First-principles data

When Cl replacing O complexed with Ta replacing Zr in baddeleyite (zirconia) (charge -2, on the O site with 3 Zr at 2.05 to 2.16 Å, atom: Cl with 3 Zr at 2.44 to 3.31 Å, 1 Ta at 2.46 Å and 8 O at 2.66 to 3.13 Å, part of the defect) is calculated with PBEsol ΔSCF on r²SCAN geometries (remark: such values missed their lab check, which had only other elements), the Cl 2p BE shift referenced to the chlorine-on-oxygen defect with charge +1 is -0.82 eV.
When a Ga atom (bonded to 1 O at 1.93 Å and 3 N at 1.93 to 1.95 Å; bonded to the added O; 1.6 Å into the GaN from the interface at the N face (000-1) of GaN) at an N dangling bond (backed by three Ga) with O in place of the N (charge 0; 1.2 Å into the GaN from the interface at the N face (000-1) of GaN) in a stack of Al2O3 on GaN(0001) is calculated with HSE06 ΔSCF (remark: atoms' shifts narrowly missed their lab check; one small model of the interface; the glass has partly ordered), the Ga 2p BE shift (reference: mean line position inside defect-free GaN) is 0.46 eV.
When surface decomposition of CH₃OH* to CH₂OH* + H* on the Al termination of NiAl(100) is calculated with r²SCAN+rVV10//rev-vdW-DF2 (remark: the same calculation in rev-vdW-DF2 missed its lab check), the activation energy from the adsorbed reactant is 1.24 eV and the ETS relative to the gas-phase reactant is 0.08 eV.
We ran DD-r²SCAN on Si on Hf's site next to Si on Hf's site in monoclinic HfO2 (space group P21/c) (net spin 1 μB at charge +1 and 0 μB at charge 0) (remark: from an extrapolated curve; such barriers missed their lab check, and real ones can be far lower) and found that its Marcus activation energy for electron capture by the defect in charge state +1 is 2.00 eV.
When an O atom (bonded to 2 In, 1 Ga and 1 Zn at 1.87 to 2.39 Å) in amorphous phase of In-Ga-Zn-O with 2:1:3 cation stoichiometry (non-defective cell, melt-quench realization 3) is calculated with HSE06 on r²SCAN geometries (remark: such values missed their lab check; a learned potential made the glass), the ¹⁷O quadrupolar coupling constant C_Q is 2.90 MHz.
We ran ωB97M-V//ωB97X-D3(BJ) on the gas-phase reaction MoCp2 + Si(OH)(CH3)(OSiH3)2 → MoH(OSi(CH3)(OSiH3)2)Cp2 (second reactant: a molecular model of a silanol beside a methyl; surface modeled: a low-k organosilicate) (remark: not checked against measurements) and found that its activation enthalpy ΔH‡ at 298 K for the singlet pathway from isolated reactants is 24.3 kJ/mol.
We ran transition-state theory with Eckart tunneling on PBE0-D3(BJ)//ωB97X-D3(BJ) on the protonolysis reaction SiCl₄(g) + PH₃(g) → PH₂SiCl₃(g) + HCl(g) (remark: the same calculation in ωB97M-V missed its lab check on rates) and found that its log₁₀ of the rate coefficient in cm³ molecule⁻¹ s⁻¹ at 100 °C in the high-pressure limit is -34.3, its log₁₀ of the rate coefficient in cm³ molecule⁻¹ s⁻¹ at 200 °C in the high-pressure limit is -29.7, its log₁₀ of the rate coefficient in cm³ molecule⁻¹ s⁻¹ at 300 °C in the high-pressure limit is -26.7 and its log₁₀ of the rate coefficient in cm³ molecule⁻¹ s⁻¹ at 400 °C in the high-pressure limit is -24.5.
When Pd replacing Zn in zinc oxide (charge -1, spin 1/2, about Cs symmetry, nucleus: O with 4 Zn at 1.98 to 1.99 Å, 3.09 Å from the atom with the most spin) is calculated with HSE06 hybrid DFT, the isotropic hyperfine parameter a for ¹⁷O is -21.7 MHz, the ¹⁷O anisotropic HFCC A_aniso (A∥ = A_iso + 2A_aniso) is -3.20 MHz, the quadrupolar coupling constant χ of oxygen-17 is 0.53 MHz, the EFG asymmetry parameter η is 0.04, the net spin within the atom's Voronoi cell is 0.023 electrons and the local s-channel spin population (PAW-sphere projection) is 0.003 electrons.
When atomic N adsorbed on hydroxylated α-Al2O3(1-102), with 4.1 terminal OH and 4.1 bridging OH per nm² (θ = 0.82 nm⁻²) is calculated with r²SCAN+rVV10 (remark: at best metastable, as a reacted form is lower in r2SCAN+rVV10; a bond of the surface opens), the shortest N_ads–Al_surf bond distance is 1.99 Å, the shortest N_ads–O_surf bond distance is 1.43 Å and the shortest H···N hydrogen-bond distance (surface O-H donor) is 1.64 Å.
When an As interstitial defect in antiferroelectric lead zirconate (Δμi = 0 for all elements, relative to the elemental phases) is calculated with HSE06 hybrid DFT (remark: a lower state may be missing; an unsure finite-size correction; not checked against measurements), the ΔEf(q = +5) with the Fermi energy at the VBM is -6.49 eV.
We ran HSE06 on r²SCAN+rVV10 geometries on Zn/Hf co-doped zinc-blende Al₀.₇₅Sc₀.₂₅N (8.33% Zn and 8.33% Hf, as fractions of cation sites) (unstressed, disorder represented by a single Al₂₈Sc₁₂Hf₄Zn₄N₄₈ quasirandom cell) (remark: this method missed its lab check) and found that its calculated band-gap energy (counting any defect levels) is 3.04 eV.
We ran HSE06 on r²SCAN geometries on crystalline BP (F-43m) containing 3.12 Si_B impurities per hundred B sites (1.3×10²¹ cm⁻³) (non-SOC calculation, ordered array of neutral impurities, host at its undoped r2SCAN lattice constants) (remark: not checked against measurements) and found that its Fermi energy above the conduction band edge for jellium doping of the pure host to the same electron density is 0.312 eV.
When interstitial O near the interface of nitrided SiO2 on Si(110) (9.4 Å into the Si from interface 2, bonded to 2 Si at charge 0) is calculated with HSE06 hybrid DFT (remark: one site in one model), the total spin moment in charge state 0 is 0.00 μB, the shortest bond length of the O atom, to Si, charge state 0 is 1.616 Å and the IAO atomic charge of O for the defect in charge state 0 is -0.92 e.
When the reaction HfH3* + F* + SiH4(g) → HfH4* + SiH3F(g) at a top Hf atom (originally bonded to 6 F; already out on the surface, 6.3 Å from its lattice site) on F-terminated m-HfO₂(-111) (18.3 F nm⁻²) (on a reconstructed surface, cell area 1.31 nm²) is calculated with r²SCAN+rVV10 (remark: not checked against measurements; includes a rearrangement of the surface; the last uptake includes an O atom's return to its site; the surface has many rebuilt forms, and lower ones may exist; the surface is metastable, as it has a lower form), the ligand uptake energy (negative = exothermic) is 0.98 eV.
We ran optB88-vdW//rev-vdW-DF2 on the reaction chd* → cyclo[CH2CHCHCHCHCH]* + H* on Ru(0001) precovered with 11.8 F per nm² (1.02 nm² cell, chd: 1,3-cyclohexadiene) (remark: the same calculation in rev-vdW-DF2 missed its lab check on clean surfaces' barriers; the barrier may be too low, as DFT didn't follow the whole path; any barrier to entering the layer is left out) and found that its ETS relative to the gas-phase reactant is -0.59 eV.
When bond scission in Si₂H₆* yielding SiH₃SiH₂* + H* on Si-terminated HfSi(210) (axes chosen so that b < c < a) is calculated with harmonic transition-state theory on optB88-vdW//rev-vdW-DF2 (remark: the same calculation in rev-vdW-DF2 missed its lab check on barriers; an adsorbate has partly split), the base-10 logarithm of the forward reaction rate constant in s⁻¹ at 200 °C is 8.6, the base-10 logarithm of the forward reaction rate constant in s⁻¹ at 300 °C is 9.5, the base-10 logarithm of the forward reaction rate constant in s⁻¹ at 400 °C is 10.1 and the log10 of the reverse rate coefficient in s⁻¹ per surface site at 300 °C, for unit coverages of the reacting species is 7.9.